Crystal & System & Theory & Remark & 1σ site-to-site variation in initial-state ΔBE(Ge 2p) [eV] \\
\hline
SiO$_2$/Si$_{0.75}$Ge$_{0.25}$(001) stack with the Si$_{0.75}$Ge$_{0.25}$ coherently strained to silicon & mean line of the regular Ge atoms inside the Si0.75Ge0.25 in a stack & PBEsol on HSE06 geometries & one small model of the interface; the alloy is an ordered stand-in & 0.03 \\